First-principles data

PbAcCuS3 (space group P21/m, monoclinic) was studied in r2SCAN+rVV10, where its formation energy from the elements equals -1.32 eV/atom.

Rb2Pu3RuO12 (space group P2, monoclinic) was studied in r²SCAN, where its formation energy from the elements equals -2.31 eV/atom.